First-principles data

compound & symmetry & case & functional & result \\
\hline
V2AlC MAX phase & P63/mmc & - & PBEsol+DMFT & largest persistent d-electron local moment in the paramagnet 0.149 μB; maximum equal-time d-shell moment 1.791 μB; QP mass enhancement 1.214 \\
tetragonal FeCo$_2$Pt$_2$Pd$_3$ & I4mm & m/n superlattice, m = 1, n = 1 & PBEsol+DMFT & largest persistent d-electron local moment in the paramagnet 2.785 μB; maximum equal-time d-shell moment 2.946 μB \\
orthorhombic IrRhGe$_2$ & Pmc2$_1$ & m/n superlattice, m = 1, n = 1 & PBEsol+DMFT & largest persistent d-electron local moment in the paramagnet 0.000 μB; maximum equal-time d-shell moment 1.165 μB; QP mass enhancement 1.034 \\
orthorhombic Ti$_2$AgAu & Pmm2 & m/n superlattice, m = 3, n = 3 & PBEsol+DMFT & largest persistent d-electron local moment in the paramagnet 0.680 μB; maximum equal-time d-shell moment 1.797 μB; QP mass enhancement 1.649 \\